DFT results

When Ir(CO) on the Si-terminated IrSi(011) surface (axes b < a < c) with a precoverage of 15.3 Si per nm² (lateral cell area: 1.57 nm²) is calculated with rev-vdW-DF2 (remark: the surface itself rearranges; the layer rearranges into a lower form than its reference; an adsorbed state may be short-lived; the layer is metastable), the minimum adsorbate–surface Ir–Si distance is 2.35 Å, the d(Ir–C) in the adsorbate is 1.91 Å and the d(C–O) in the adsorbate is 1.16 Å.